| Compound | Symmetry | System | Theory | Remark | Result |
|---|---|---|---|---|---|
| GaSnCsF6 | P1, #1 | -2.4% uniaxial strain along [001] | r2SCAN meta-GGA | doubtful | lowest zone-center optical phonon frequency (negative if imaginary) 26.92 cm^-1 |
| ZnAl4As4S | R3m | +0.8% biaxial strain in the (0001) plane | r2SCAN meta-GGA | - | computed Eg 1.88 eV |
| CaGeTe2 | R-3m, #166 | at 2 GPa | r2SCAN meta-GGA | without LO-TO splitting | top zone-centre optical mode 206 cm^-1 |
| AlGa2InSb4 | Cm, #8 | - | PET-OMAD-S (machine-learned potential) | - | Voigt–Reuss–Hill shear modulus 24.87 GPa; Hill-averaged Young's modulus 63.53 GPa; νH 0.277; Vickers hardness predicted by an empirical model 3.755 GPa; polycrystalline P-wave velocity 3.903 km/s; vt (polycrystal) 2.166 km/s |